## CrTi5B9 (Cmcm, no. 63)
r2SCAN meta-GGA results
largest atomic moment: 0.72 μB
magnetisation: 0.00 T
size of the spin polarisation at Fermi level: 0.00 %
lead of parallel spins over the best other order: -8 meV per magnetic atom

## BaNiSe2O6 (R-3, no. 148)
r²SCAN+U results
shear modulus: 25 GPa
Young's modulus: 67 GPa

## MoFeO4 (P2/c, no. 13)
r²SCAN+U results
largest atomic moment: 3.40 μB
magnetisation: 0.00 T
lead of parallel spins over the best other order: -9 meV per magnetic atom

## RuMg2TlO6 (R3, no. 146)
HSE06 hybrid DFT results
net magnetic moment: 0.00 μB per atom

## Mn7Ni2Mg11Ge10O40 (R-3m, no. 166)
LDA+U, by the generalised Bloch theorem results
period of the spin spiral, by the generalised Bloch theorem: 9 Å

## GaGe3N5 (Pnma, no. 62)
r2SCAN meta-GGA results
net magnetic moment: 0.00 μB per atom

## AlVTi2 (Fm-3m, no. 225), nonmagnetic calculation
r2SCAN meta-GGA results
shear modulus: 40.4 GPa
Young's modulus: 110 GPa

## PtGeO4 (P-421m, no. 113), nonmagnetic calculation
r2SCAN meta-GGA results
formation energy: -1.22 eV per atom

## Mo4Tc6O27 (P-3m1)
r²SCAN+U results
volume: 18.9 Å³ per atom

## SrMnSi2O6 (C2/c)
r²SCAN+U results
density: 4.04 g/cm³

## Sc2ZrAl (P4/mmm)
r2SCAN meta-GGA results
volume: 21.3 Å³ per atom

## Bi2Ti (I4/mcm, no. 140)
r²SCAN+rVV10 results
density: 10.73 g/cm³
cohesive energy: 3.54 eV/atom
states at Fermi level: 0.296 per eV per atom

## P3N5 (P21/c, no. 14), (10-1) surface
DFT (PBEsol) results
ionization potential: 6.94 eV

## ScPdAs (F-43m), (100) surface
r2SCAN meta-GGA results
ionization potential: 3.87 eV

## MnLaSrSbO6 (Pc, no. 7), (010) surface
r²SCAN+U results
surface energy: 1.24 J/m²

## Ba2Sb2Te5 (P212121, no. 19)
HSEsol results
formation energy: -0.96 eV per atom

## La6O10 (C2/m, no. 12)
r2SCAN meta-GGA results
density: 6.42 g/cm³
energy above competing phases: 4 meV/atom
cohesive energy: 6.73 eV/atom

## Ca3O2 (Pmmn)
r2SCAN meta-GGA results
net magnetic moment: 0.00 μB per atom

## PtSi3 (R-3m, no. 166)
r2SCAN meta-GGA results
formation energy: -0.28 eV per atom

## VMn2S3 (Pmmn, no. 59)
r²SCAN+rVV10 results
net magnetic moment: 0.00 μB per atom

## Cu8O11 (Fdd2, no. 43), u: 8.8, double counting: following, bands: pbesol, kelvin: 600
PBEsol+DMFT at 600 K with U = 8.8 eV, paramagnetic results
paramagnet's gap by DMFT: 0.0 eV
mass enhancement by DMFT: 1.59
electronic heat capacity coefficient γ by DMFT, per formula unit: 29.7 mJ/(mol K²)
paramagnet's largest lasting local moment along one axis by DMFT: 0.26 μB
largest instantaneous local moment along one axis by DMFT: 0.87 μB

## Co4Mn3Ge6 (Cmm2, no. 35)
r2SCAN meta-GGA results
formation energy: -0.08 eV per atom

## Ni5Ba4Si4O20 (C2/m, no. 12)
r²SCAN+U results
density: 4.75 g/cm³

## Mn2CoS3 (P-4m2, no. 115)
r²SCAN+rVV10 results
net magnetic moment: 0.00 μB per atom